Calculated properties

Task: estimate the r2SCAN ΔSCF on r2SCAN+rVV10 geometries result for a surface Hf atom (bonded to 4 O, and to N of the adsorbate; 1.0 Å below the adsorbate-free surface's top heavy atom) beside reacted SiH(NMe2)3 (split into C4H13N2Si (on Hf and O) and C2H6N (on Hf)) on bare, unpassivated (001) surface of the monoclinic polymorph of HfO2 (coverage 0.95 per nm²) (remark: its lab check passed, but had no case like this; the surface is metastable, as it has a lower form; its calibration, in a metal, may not carry over; other products may be lower; less sure for a transition metal in a compound).
Answer: core-level Hf 4f7/2 binding energy (from the vacuum level of the adsorbate-free surface, calibrated to one measured line) 21.87 eV